alpha-Zn3P2 (P42/nmc), on the r2SCAN structure by G₀W₀@r2SCAN => computed minimum direct band gap 1.25 eV; vs measured: band gap 1.5 eV (tetragonal, direct)
rock salt MgS by vdW-DF3-opt2 => G (polycrystalline average) 55.7 GPa, aggregate Young's modulus 135 GPa, ν_iso 0.210, single-crystal elastic constant C11 151 GPa, single-crystal elastic constant C12 40.7 GPa, single-crystal elastic constant C13 40.7 GPa